## BiCdNa (P6₃mc, hexagonal)
r²SCAN+rVV10 results
density: 6.94 g/cm³
energy above competing phases: -75 meV/atom
cohesive energy: 2.00 eV/atom
states at Fermi level: 0.01 per eV per atom

## Al₈Mn₄Th (I4/mmm, tetragonal)
r2SCAN results
density: 5.33 g/cm³
energy above competing phases: -4 meV/atom
cohesive energy: 4.01 eV/atom
states at Fermi level: 0.44 per eV per atom

## Nb₃YC₃ (P1, triclinic)
PBEsol results
density: 7.05 g/cm³
states at Fermi level: 0.30 per eV per atom

## MnSiO₃ (P2₁/c, monoclinic)
r²SCAN+U results
density: 3.78 g/cm³
energy above competing phases: -1 meV/atom
experiment: density 3.819 g/cm³ (primitive clinopyroxene)

## Ni2InAlO5 (P21)
r²SCAN+U results
density: 5.88 g/cm³
energy above competing phases: 39 meV/atom

## Mg3NbO5 (P1)
r2SCAN results
density: 4.38 g/cm³
energy above competing phases: 45 meV/atom
cohesive energy: 5.76 eV/atom

## Cu5C2S (I4/mmm)
r2SCAN results
density: 6.06 g/cm³
energy above competing phases: 445 meV/atom
cohesive energy: 4.35 eV/atom
states at Fermi level: 0.36 per eV per atom

## Y2NiSnSe6 (P21/m)
r²SCAN+rVV10 results
density: 6.09 g/cm³
energy above competing phases: 84 meV/atom
cohesive energy: 4.55 eV/atom